DFT results

1. the reaction N2H4* → 2 NH2* on Mo(110) precovered with 2.3 (EtCp) per nm², 1.75 nm² cell: harmonic transition-state theory on optB88-vdW//rev-vdW-DF2 (remark: the same calculation in rev-vdW-DF2 missed its lab check on clean surfaces' barriers; any barrier to entering the layer is left out) log10 of the reaction probability per collision from the gas (300 °C, if the layer doesn't block it) 0.0
2. the reaction CH3CH2OH* → CH3CH2O* + H* on Ru(0001) precovered with 9.8 O per nm², 1.02 nm² cell: harmonic transition-state theory on RPBE//rev-vdW-DF2 (remark: any barrier to entering the layer is left out) log10 of the reaction probability per collision from the gas (300 °C, if the layer doesn't block it) -11.6